Computed values

When a sheet of InBr is calculated with GGA-PBE, the ionization potential is 5.05 eV.

When a sheet of ZrNCl (-1.5% uniaxial strain in its plane, at right angles to a shortest lattice vector) is calculated with PBE0@PBE, the ionization potential is 7.72 eV.

We ran HSE06@PBE on a sheet of W2Mo2Se3STe4 (remark: doubtful) and found that its ionization potential is 5.64 eV.

We ran HSEsol on a sheet of GeSb2Se4 (+1% uniaxial strain in its plane, at right angles to a shortest lattice vector) (remark: doubtful) and found that its ionization potential is 5.12 eV.

We ran GGA-PBEsol on a sheet of GeSb2STe3 (remark: doubtful) and found that its ionization potential is 4.91 eV.

When an atomically thin sheet of HfSnS4 (uniaxial strain of +1.5% parallel to the shortest primitive vector) is calculated with LDA, the ionization potential is 6.73 eV.

We ran GGA-PBE on an atomically thin sheet of Hf3S5Te (biaxially strained in plane by +1.5%) and found that its ionization potential is 5.99 eV.

We ran GGA-PBEsol on an atomically thin sheet of ordered HfS1.25Se0.75 and found that its ionization potential is 5.90 eV.

When a sheet of BiSbS3 (on the lattice of BiSbSe3) is calculated with GGA-PBE (remark: doubtful), the ionization potential is 6.28 eV.

We ran revPBE on an atomically thin sheet of InGaSSe (remark: doubtful) and found that its ionization potential is 5.67 eV.

When an atomically thin sheet of ZrSe2 (zirconium(IV) selenide) is calculated with WC, the ionization potential is 5.71 eV.

When an atomically thin sheet of ordered CrI0.5Br2.5 (biaxially strained in plane by -1%) is calculated with GGA-PBEsol (remark: doubtful), the ionization potential is 6.01 eV.

When an atomically thin sheet of GeSe (germanium(II) selenide) (biaxially strained in plane by -2%) is calculated with PW91, the ionization potential is 4.47 eV.

When a sheet of ScInTe3 is calculated with GGA-PBE (remark: doubtful), the ionization potential is 4.26 eV.

We ran LDA on an atomically thin sheet of HfZrN2Br2 (+6% in-plane uniaxial strain perpendicular to the shortest lattice vector, other dimensions fixed) and found that its ionization potential is 6.55 eV.

We ran r2SCAN+D4 on an atomically thin sheet of InS (indium(II) sulfide) (uniaxial strain of +0.8% in the sheet plane, transverse to the shortest primitive vector) and found that its ionization potential is 6.61 eV.